Computed values

formula, case, method, remark, shortest Cl–B bond length between adsorbate and surface [angstrom], shortest O–B bond length between adsorbate and surface [angstrom], d_max(Mo-Cl) within the adsorbate [angstrom], d(Mo–O) in the adsorbate [angstrom]
MoOCl4 on B-precovered Mo(110) (23.2 B/nm²), slab cell with a surface area of 1.12 nm², rev-vdW-DF2, an adsorbed state may be short-lived, 1.89, 1.38, 2.63, 1.84